Within r²SCAN+rVV10, (0001)-oriented wurtzite Al$_{0.67}$Sc$_{0.33}$N between shorted (110)-oriented molybdenum electrodes (8 cation planes thick, ordered alloy with zigzag chains of the rarer cation, bcc Mo strained to fit the film, single domain, with In in place of all the outermost cations at its top interface, polarized toward the top interface, at the interface that the polarization points away from) (remark: not checked against measurements; an interface reacted) is found to have an area-normalised count of contacts from film scandium to electrode molybdenum of 15.7 per nm², a minimum distance between Sc in the film and Mo in the electrode of 2.74 Å and an average Sc(film)–Mo(electrode) contact distance of 3.28 Å.